Simulation summary

At the DFT (PBEsol) level, K3Li5S4 (P-43m) (remark: doubtful: the cell and its end members may not have kept one structure) shows a mixing enthalpy with respect to Fm-3m Li<sub>2</sub>S and Fm-3m K<sub>2</sub>S of 219.5 meV per atom.